Formula & Space group & System & Method & Remark & Result \\
\hline
KTlC$_2$O$_6$ & R$\bar{3}$, no. 148 & - & mBEEF & - & median photon energy of the optical transitions 8.130 eV \\
ZnMg$_5$Se$_4$Te$_2$ & P3m1, no. 156 & - & PET-OMat-S (machine-learned potential) & - & isotropic shear modulus μ (Hill approximation) 14.48 GPa; E$_{VRH}$ 38.84 GPa; elastic stiffness constant C$_{11}$ 60.85 GPa; elastic stiffness constant C$_{12}$ 32.58 GPa; elastic stiffness constant C$_{13}$ 27.59 GPa; elastic stiffness constant C$_{33}$ 70.40 GPa \\
IrS$_2$ & R$\bar{3}$m, no. 166 & - & HSE06+D3(BJ) & doubtful: the average over energy may be far from the value at the Fermi level itself, and can even change the other way & N(E) within ~0.2 eV of E$_F$ 0.685 states/eV per atom \\
ScNb3C2P2 & P3m1 & +1% uniaxial strain along [1-100] & SG4 & - & theoretical band gap 0.00 eV \\